First-principles data

| Formula | Symmetry | System | Functional | Remark | Result |
|---|---|---|---|---|---|
| α-cristobalite SiO2(101) with 4.9 single silanols per nm² | - | band of the O-H stretch of weakly hydrogen-bonded OH bonded to Hf and Si (mixed with the O-H stretch of hydrogen-bonded OH bonded to Si; one mode per cell) at the reacting site after the step O-HfCl3* + HCOOH → O-HfCl2(O2CH)* + HCl (earlier: HfCl4 binds at O-H and loses Cl as HCl), 1.6 nm² cell | rev-vdW-DF2 | the product may have lower forms | mean length of the stretching bonds 0.986 Å |
| InGaZnO4 | P2/m, No. 10 | gallium antisite on the zinc site neighboring a vacant indium site (Ga_Zn–Va_In), ordered cation arrangement, at the In site with 6 O nearest neighbours, mean distance 2.19 Å, net magnetization 2 μB in charge state 0 and 1 μB in charge state -1 | DD-r²SCAN + one-dimensional multiphonon theory with HSE06 coupling | one charge is never the lowest (negative U); the same atoms are lower as another defect; from an extrapolated curve; such values missed their lab check badly, and real capture can be far faster | direct multiphonon capture cross-section at 300 K (electron capture at charge 0) 1e-18 cm² |